Ge3C in R3m / GFN1-xTB (tight binding) / elastic tensor component C33 197.7 GPa / elastic tensor component C44 38.12 GPa / polycrystalline Poisson's ratio ν (Hill average) 0.358 / empirically predicted hardness H_V 4.407 GPa / longitudinal sound speed in the polycrystalline material 5.080 km/s / transverse elastic wave velocity in the polycrystal 2.385 km/s
Nb3Mo4Cu in I4/mmm / HSE06 hybrid DFT / elastic tensor component C33 311.5 GPa / elastic tensor component C44 39.09 GPa / polycrystalline Poisson's ratio ν (Hill average) 0.394 / longitudinal sound speed in the polycrystalline material 5.510 km/s / transverse elastic wave velocity in the polycrystal 2.308 km/s / Debye temperature from elastic constants 308.9 K
Sr2AgAl in P4/mmm / GGA-PBEsol / elastic tensor component C33 41.91 GPa / elastic tensor component C44 25.63 GPa / direction-averaged Drude plasma frequency 4.212 eV / ħω_p,ab 4.319 eV / ħω_p,c 3.989 eV / orientation-averaged ρλ product 15.37 10⁻¹⁶ Ω m²
Cs2AlCl5 in I4mm / GGA-PBEsol / elastic tensor component C33 17.45 GPa / elastic tensor component C44 7.15 GPa / polycrystalline Poisson's ratio ν (Hill average) 0.294 / longitudinal sound speed in the polycrystalline material 2.482 km/s / transverse elastic wave velocity in the polycrystal 1.341 km/s / Debye temperature from elastic constants 138.7 K
Ni2GaSi in P63/mmc / GGA-PBEsol / elastic tensor component C33 326.7 GPa / elastic tensor component C44 6.15 GPa / polycrystalline Poisson's ratio ν (Hill average) 0.407
LaZr2Ir2 in I4/mmm / GGA-PBEsol / elastic tensor component C33 181.1 GPa / elastic tensor component C44 22.97 GPa / polycrystalline Poisson's ratio ν (Hill average) 0.388 / longitudinal sound speed in the polycrystalline material 4.133 km/s / transverse elastic wave velocity in the polycrystal 1.768 km/s / Debye temperature from elastic constants 211.6 K
FeRu2In in R-3m / GGA-PBEsol / elastic tensor component C33 353.6 GPa / elastic tensor component C44 70.38 GPa / ω_max(Γ) of the simulation cell 243.6 1/cm / largest atomic spin magnetic moment 2.919 μ_B / polycrystalline Poisson's ratio ν (Hill average) 0.339 / longitudinal sound speed in the polycrystalline material 5.457 km/s
BaSr4Ca in P4/mmm / GGA-PBEsol / elastic tensor component C33 16.41 GPa / elastic tensor component C44 13.78 GPa / polycrystalline Poisson's ratio ν (Hill average) 0.289
RbKTe in P4/nmm / GGA-PBEsol / elastic tensor component C33 27.03 GPa / elastic tensor component C44 6.31 GPa / polycrystalline Poisson's ratio ν (Hill average) 0.288 / longitudinal sound speed in the polycrystalline material 2.607 km/s / transverse elastic wave velocity in the polycrystal 1.423 km/s / Debye temperature from elastic constants 134.9 K
La3Tl2Ga in P-3m1 / HSE06 hybrid DFT / elastic tensor component C33 102.8 GPa / elastic tensor component C44 20.53 GPa / polycrystalline Poisson's ratio ν (Hill average) 0.311 / longitudinal sound speed in the polycrystalline material 3.167 km/s / transverse elastic wave velocity in the polycrystal 1.659 km/s / Debye temperature from elastic constants 177.8 K
Ag2LaPtGa in I4mm / GGA-PBEsol / elastic tensor component C33 154.8 GPa / elastic tensor component C44 42.39 GPa / direction-averaged Drude plasma frequency 3.991 eV / ħω_p,ab 4.028 eV / ħω_p,c 3.916 eV / orientation-averaged ρλ product 18.73 10⁻¹⁶ Ω m²
MgLaNi2Zn2 in P-3m1 / GGA-PBEsol / elastic tensor component C33 125.3 GPa / elastic tensor component C44 32.01 GPa / polycrystalline Poisson's ratio ν (Hill average) 0.326 / longitudinal sound speed in the polycrystalline material 4.482 km/s / transverse elastic wave velocity in the polycrystal 2.276 km/s / Debye temperature from elastic constants 294.3 K
In4PN2Sb in P-4m2 / GGA-PBEsol / elastic tensor component C33 96.12 GPa / elastic tensor component C44 19.26 GPa / polycrystalline Poisson's ratio ν (Hill average) 0.410 / empirically predicted hardness H_V 2.275 GPa / longitudinal sound speed in the polycrystalline material 4.019 km/s / transverse elastic wave velocity in the polycrystal 1.572 km/s
CaInAlGe2 in P3m1 / GGA-PBEsol / elastic tensor component C33 80.96 GPa / elastic tensor component C44 30.33 GPa / polycrystalline Poisson's ratio ν (Hill average) 0.254 / longitudinal sound speed in the polycrystalline material 4.542 km/s / transverse elastic wave velocity in the polycrystal 2.610 km/s / Debye temperature from elastic constants 304.1 K
Co3GaAl2 in P4/mmm / HSE06 hybrid DFT / elastic tensor component C33 362.5 GPa / elastic tensor component C44 150.2 GPa / polycrystalline Poisson's ratio ν (Hill average) 0.228 / longitudinal sound speed in the polycrystalline material 7.224 km/s / transverse elastic wave velocity in the polycrystal 4.290 km/s / Debye temperature from elastic constants 632.2 K
Cu2Al3 in P-3m1 / GGA-PBEsol / elastic tensor component C33 230.3 GPa / elastic tensor component C44 49.77 GPa / polycrystalline Poisson's ratio ν (Hill average) 0.306 / longitudinal sound speed in the polycrystalline material 6.122 km/s / transverse elastic wave velocity in the polycrystal 3.239 km/s / Debye temperature from elastic constants 441.8 K